Calculated properties

With r2SCAN, we obtain for Ge substituting for Co (Ge_Co) in HfCo2Si2 (space group #139) (site fraction 1/10) a density of states within about 0.4 eV of the Fermi level of 0.498 states/eV per atom.
With OFR2, we obtain for Al2Co3Nb (space group #123) a density of states within about 0.4 eV of the Fermi level of 0.578 states/eV per atom.
Calculations on Sn5AlZr10 (space group #5) (intermediate defect pair) with HSE06 yield a density of states within about 0.4 eV of the Fermi level of 0.435 states/eV per atom.
Calculations on NpOS (space group #129) with r2SCAN (remark: doubtful) yield a density of states within about 0.4 eV of the Fermi level of 0.802 states/eV per atom and a spin polarisation near the Fermi level of 99.39 %.
With r2SCAN+D3(BJ)-ATM, we obtain for Sb substituting for Se (next to 1 Mo and 2 Ti) in a sheet of Ti2ZrMoSe8 (1 in 16) a density of states within about 0.4 eV of the Fermi level of 0.260 states/eV per atom, a spin polarisation near the Fermi level of 28.13 %, a net spin moment of the cell of 3.169 μB and a largest spin moment on one atom of 1.793 μB.
With r2SCAN+SOC, we obtain for Bi2Pt3Se2 (space group #199) a density of states within about 0.4 eV of the Fermi level of 0.290 states/eV per atom.
With r2SCAN, we obtain for neutral antisite Rh on the Ni sublattice (Rh_Ni) (next to 4 Nb, 2 Ni and 6 Rh) in Ni3Rh3Nb2 (space group #47) (32-atom host supercell) a density of states within about 0.4 eV of the Fermi level of 0.618 states/eV per atom.
With EV93, we obtain for Y substituting for Pu in PuH3 (space group P-3m1) (1 in 12) a density of states within about 0.4 eV of the Fermi level of 0.685 states/eV per atom, a spin polarisation near the Fermi level of 9.76 %, a net spin moment of the cell of 5.057 μB and a largest spin moment on one atom of 4.885 μB.
With HSE06, we obtain for Al2GaHf (space group #139) a density of states within about 0.4 eV of the Fermi level of 0.244 states/eV per atom.
With r2SCAN, we obtain for Zn substituting for Pt in L12 Fe3Pt (space group Pm-3m) (25% Zn) a density of states within about 0.4 eV of the Fermi level of 0.774 states/eV per atom, a spin polarisation near the Fermi level of -69.29 %, a net spin moment of the cell of 36.26 μB and a largest spin moment on one atom of 3.067 μB.
With HSE06, we obtain for Al2Ga2YLa (space group #164) a density of states within about 0.4 eV of the Fermi level of 0.421 states/eV per atom.
With rev-vdW-DF2, we obtain for Ga2Pd4ScMg (space group #166) a density of states within about 0.4 eV of the Fermi level of 0.444 states/eV per atom.
Calculations on a neutral B interstitial (B_i) in Al6CuPt3 (space group #156) (40-atom host supercell) with r2SCAN+SOC yield a density of states within about 0.4 eV of the Fermi level of 0.175 states/eV per atom.
Calculations on a neutral Mn-on-Ni antisite (site 1 of 2) in MnNi6Zn (space group P-6m2) (24-atom cell) with HSE06 yield a density of states within about 0.4 eV of the Fermi level of 0.287 states/eV per atom, a spin polarisation near the Fermi level of -27.35 %, a net spin moment of the cell of 26.45 μB and a largest spin moment on one atom of 3.915 μB.
Calculations on Pt substituting for Ni (Pt_Ni) in delta-Ni2Al3 (space group #164) (site fraction 1/12) with OFR2 yield a density of states within about 0.4 eV of the Fermi level of 0.281 states/eV per atom.
With r2SCAN, we obtain for a neutral Ba vacancy in Ba2RuSnO6 (space group Fm-3m) (30-atom cell) a density of states within about 0.4 eV of the Fermi level of 0.280 states/eV per atom, a spin polarisation near the Fermi level of -82.22 %, a net spin moment of the cell of 8.408 μB and a largest spin moment on one atom of 1.924 μB.
Calculations on TiPd4Ni3Ge4 (space group P-42m) with HSE06 yield a density of states within about 0.4 eV of the Fermi level of 0.376 states/eV per atom, a spin polarisation near the Fermi level of -2.84 % and a largest spin moment on one atom of 1.054 μB.
Calculations on neutral antisite Si on the Mg sublattice (Si_Mg) in LaMg2Si2 (space group #123) (40-atom host supercell) with optB88-vdW yield a density of states within about 0.4 eV of the Fermi level of 0.332 states/eV per atom.
With PBEsol, we obtain for CrAl7 (space group Fm-3m) a density of states within about 0.4 eV of the Fermi level of 0.515 states/eV per atom, a spin polarisation near the Fermi level of -2.60 % and a largest spin moment on one atom of 2.750 μB.
Calculations on a neutral Ti interstitial in RbTi5Se8 (space group C2/m) (28-atom cell) with rev-vdW-DF2 yield a density of states within about 0.4 eV of the Fermi level of 0.726 states/eV per atom.
Calculations on Al substituting for Zn (11-fold site) in Ir2AuZn4 (space group Cmmm) (1 in 16) with r2SCAN yield a density of states within about 0.4 eV of the Fermi level of 0.255 states/eV per atom.
With optB88-vdW, we obtain for Sc substituting for Nb in C40 NbSi2 (space group P6222) (16.7% Sc) a density of states within about 0.4 eV of the Fermi level of 0.284 states/eV per atom.
Calculations on Co substituting for Ni (4-fold site) in Sr2RhNi3Sb4 (space group C222) (1 in 9) with PBEsol yield a density of states within about 0.4 eV of the Fermi level of 0.615 states/eV per atom, a spin polarisation near the Fermi level of -3.17 %, a net spin moment of the cell of 1.484 μB and a largest spin moment on one atom of 1.030 μB.
Calculations on Mo2Nb2S7Se (space group #156) with r2SCAN yield a density of states within about 0.4 eV of the Fermi level of 0.353 states/eV per atom.
Calculations on a neutral B interstitial (B_i) in Ga12Mg (space group #204) (52-atom host supercell) with AM05 yield a density of states within about 0.4 eV of the Fermi level of 0.389 states/eV per atom.
With OFR2, we obtain for a neutral Kr interstitial (Kr_i) in Al3Ir2 (space group #164) (45-atom host supercell) a density of states within about 0.4 eV of the Fermi level of 0.377 states/eV per atom.
Calculations on a neutral N-site vacancy (v_N) (site 2 of 4) in Mo5V3N8 (space group #10) (32-atom host supercell) with optB88-vdW yield a density of states within about 0.4 eV of the Fermi level of 0.408 states/eV per atom.
Calculations on Ge substituting for Ga (Ge_Ga) in Ga2NiRh3 (space group #123) (site fraction 1/8) with HSE12 (remark: doubtful: the cell isn't fully relaxed) yield a density of states within about 0.4 eV of the Fermi level of 0.204 states/eV per atom, a spin polarisation near the Fermi level of -32.14 %, a net spin moment of the cell of 6.835 μB and a largest spin moment on one atom of 1.463 μB.
Calculations on a neutral W vacancy (site 2 of 2) in TaW4N5 (space group P-6m2) (40-atom cell) with PBEsol yield a density of states within about 0.4 eV of the Fermi level of 0.398 states/eV per atom.
Calculations on Pt substituting for Ru (Pt_Ru) (13-fold site) in Ru3MoSi2 (space group #123) (site fraction 1/12) with AM05 yield a density of states within about 0.4 eV of the Fermi level of 0.402 states/eV per atom.
With r2SCAN+SOC, we obtain for Cd substituting for Zn (Cd_Zn) (site 2 of 3) in GaZn5Ca6 (space group #12) (site fraction 1/15) a density of states within about 0.4 eV of the Fermi level of 0.563 states/eV per atom.
Calculations on Nb substituting for Mo (Nb_Mo) in Cu3MoTi4 (space group #123) (site fraction 1/4) with SOGGA11 yield a density of states within about 0.4 eV of the Fermi level of 1.174 states/eV per atom, a spin polarisation near the Fermi level of 3.30 %, a net spin moment of the cell of 6.486 μB and a largest spin moment on one atom of 0.503 μB.